Simulation summary

formula & system & method & remark & binding energy offset of the hafnium 4f7/2 photoemission peak from the substrate's own peak [eV] & Hf 4f7/2 XPS shift due to initial-state effects, measured from the substrate's own peak [eV] & final-state (screening) contribution to the Hf 4f7/2 binding energy shift from the substrate line [eV] \\
\hline
fluorinated m-HfO2(-111) at a coverage of 18.3 F atoms nm⁻² & surface Hf atom (bonded to 4 F and 4 O; 2.2 Å below the adsorbate-free surface's top heavy atom) beside intact adsorbed SiHMe3, coverage 0.76 per nm² & r2SCAN ΔSCF on r2SCAN+rVV10 geometries & its lab check passed, but had no case like this; the surface is metastable, as it has a lower form; a bond of the surface opens; less sure for a transition metal in a compound & 0.99 & 0.68 & 0.31 \\